Calculated properties

- 4H-SiC, O substituting for C adjacent to O substituting for C, most stable geometry for each charge state: DD-r2SCAN (remark: not checked against measurements) lowest principal value of the elastic dipole (positive if it expands the crystal) (charge 0) -7.3 eV, middle principal value of the elastic dipole (positive if it expands the crystal) (charge 0) 4.9 eV, highest principal value of the elastic dipole (positive if it expands the crystal) (charge 0) 15.9 eV